* amorphous InGaZnO4 (cooled at 270 K/ps), Ga atom (bonded to 5 O at 1.88 to 1.99 Å), defect-free, quenched sample 4: LAK on r2SCAN geometries (remark: such values missed their lab check; a learned potential made the glass) ⁷¹Ga quadrupole coupling constant (C_Q) 9.3 MHz